Computed values

We ran r2SCAN on Be_Ga–Zn_Ga in GaN (in its lowest form at each charge) (remark: the pair may not be bound; not checked against measurements) and found that its ΔV_rel (q = -2, EF = EV) is -4.8 Å³, its V_rel (q = -2, EF = CBM) is -16.3 Å³, its gradient of formation energy against tensile biaxial strain, (001) plane, charge -2, p-type limit (EF at VBM) is 148 meV/%, its dE_f/dε for uniaxial stress ∥ [100] (ε > 0 in tension, q = -2, EF = E_VBM, min. over orientations) is 46 meV/% and its maximum strain derivative of the defect formation energy over orientations, uniaxial tension along [100], charge state -2, Fermi level at the VBM is 53 meV/%. We ran HSE06 on Ga on Si's site next to interstitial Cu in α-quartz SiO2 (P3221) (in its lowest form at each charge) (remark: not checked against measurements) and found that its Ω_rel at q = 0 is 21.9 Å³, its rate of change of formation energy with (001) in-plane biaxial tensile strain at charge 0 is -100 meV/%, its lowest slope of formation energy vs. tensile strain among defect orientations, uniaxial stress along [100], charge 0 is -60 meV/% and its strain sensitivity of the defect formation energy under [100] uniaxial tensile stress, signed maximum over orientations (q = 0) is -27 meV/%. We ran DD-r²SCAN on Sr on Hf's site next to a vacancy of O in HfZrO4 (Pc) (an ordered alloy, in its lowest form at each charge) (remark: not checked against measurements) and found that its Ω_rel at q = 0 is 9.1 Å³, its rate of change of formation energy with (001) in-plane biaxial tensile strain at charge 0 is -117 meV/% and its ∂E_form/∂ε for [100] uniaxial loading with free lateral relaxation, tensile strain positive, charge 0 is -61 meV/%. When Sc on Al's site next to Si on Al's site in wurtzite AlN (P63mc) (in its lowest form at each charge) is calculated with HSE06 (remark: not checked against measurements), the ΔV_rel (q = -1, EF = EV) is 8.6 Å³, the V_rel (q = -1, EF = CBM) is 1.6 Å³, the gradient of formation energy against tensile biaxial strain, (001) plane, charge -1, p-type limit (EF at VBM) is -259 meV/%, the dE_f/dε for uniaxial stress ∥ [100] (ε > 0 in tension, q = -1, EF = E_VBM, min. over orientations) is -112 meV/% and the maximum strain derivative of the defect formation energy over orientations, uniaxial tension along [100], charge state -1, Fermi level at the VBM is -71 meV/%. We ran DD-r²SCAN on Se_Ge in Ge (in its lowest form at each charge) and found that its ΔV_rel (q = +1, EF = EV) is 11.3 Å³, its V_rel (q = +1, EF = CBM) is 19.1 Å³, its gradient of formation energy against tensile biaxial strain, (001) plane, charge +1, p-type limit (EF at VBM) is -68 meV/% and its dE_f/dε (uniaxial stress ∥ [110], tensile ε > 0, q = +1, EF = E_VBM) is -33 meV/%. We ran HSE06 on Ga_Mg–Sc_Mg in MgO (in its lowest form at each charge) (remark: the pair may not be bound; not checked against measurements) and found that its ΔV_rel (q = +2, EF = EV) is 5.4 Å³, its V_rel (q = +2, EF = CBM) is 26.1 Å³, its minimum dE_f/dε over defect orientations for biaxial tensile strain in the (001) plane, q = +2, EF at the VBM is -82 meV/%, its max. slope of formation energy vs. (001) biaxial tensile strain across orientational variants of the defect, q = +2, EF = VBM is -75 meV/%, its dE_f/dε for uniaxial stress ∥ [110] (ε > 0 in tension, q = +2, EF = E_VBM, min. over orientations) is -41 meV/% and its maximum strain derivative of the defect formation energy over orientations, uniaxial tension along [110], charge state +2, Fermi level at the VBM is -36 meV/%. When S on N's site next to S on N's site in BN (F-43m) (in its lowest form at each charge) is calculated with r2SCAN (remark: not checked against measurements), the Ω_rel at q = 0 is 21.8 Å³, the (dE_f/dε_∥)_min over orientations, (001) biaxial strain, tension positive, q = 0 is -879 meV/%, the maximum dE_f/dε over defect orientations for biaxial tensile strain in the (001) plane, charge state 0 is -808 meV/%, the lowest slope of formation energy vs. tensile strain among defect orientations, uniaxial stress along [110], charge 0 is -457 meV/% and the strain sensitivity of the defect formation energy under [110] uniaxial tensile stress, signed maximum over orientations (q = 0) is -360 meV/%. When Ca_Zr–Nb_Zr in monoclinic ZrO2 (P21/c) (in its lowest form at each charge) is calculated with r2SCAN (remark: not checked against measurements), the ΔV_rel (q = -1, EF = EV) is 4.0 Å³, the V_rel (q = -1, EF = CBM) is 3.9 Å³, the gradient of formation energy against tensile biaxial strain, (001) plane, charge -1, p-type limit (EF at VBM) is -79 meV/% and the dE_f/dε (uniaxial stress ∥ [100], tensile ε > 0, q = -1, EF = E_VBM) is -56 meV/%. When Ga_As–Te_As in GaAs (in its lowest form at each charge) is calculated with DD-r²SCAN, the Ω_rel at q = 0 is 17.0 Å³, the (dE_f/dε_∥)_min over orientations, (001) biaxial strain, tension positive, q = 0 is -100 meV/%, the maximum dE_f/dε over defect orientations for biaxial tensile strain in the (001) plane, charge state 0 is -73 meV/%, the lowest slope of formation energy vs. tensile strain among defect orientations, uniaxial stress along [110], charge 0 is -64 meV/% and the strain sensitivity of the defect formation energy under [110] uniaxial tensile stress, signed maximum over orientations (q = 0) is -8 meV/%. We ran r2SCAN on Zn_Si–F_i in Si (in its lowest form at each charge) and found that its Ω_rel at q = 0 is 14.7 Å³, its (dE_f/dε_∥)_min over orientations, (001) biaxial strain, tension positive, q = 0 is -114 meV/%, its maximum dE_f/dε over defect orientations for biaxial tensile strain in the (001) plane, charge state 0 is -112 meV/%, its lowest slope of formation energy vs. tensile strain among defect orientations, uniaxial stress along [110], charge 0 is -108 meV/% and its strain sensitivity of the defect formation energy under [110] uniaxial tensile stress, signed maximum over orientations (q = 0) is 3 meV/%. We ran r2SCAN on He_i in GaP (in the lowest form on its migration path) (remark: not checked against measurements) and found that its Ω_rel at q = 0 is 4.3 Å³. When As_Si–Ti_Si in 4H-SiC (in its lowest form at each charge) is calculated with DD-r²SCAN (remark: the pair may not be bound; not checked against measurements), the ΔV_rel (q = +1, EF = EV) is 7.1 Å³, the V_rel (q = +1, EF = CBM) is 7.6 Å³, the gradient of formation energy against tensile biaxial strain, (001) plane, charge +1, p-type limit (EF at VBM) is -258 meV/%, the dE_f/dε for uniaxial stress ∥ [100] (ε > 0 in tension, q = +1, EF = E_VBM, min. over orientations) is -104 meV/% and the maximum strain derivative of the defect formation energy over orientations, uniaxial tension along [100], charge state +1, Fermi level at the VBM is -103 meV/%.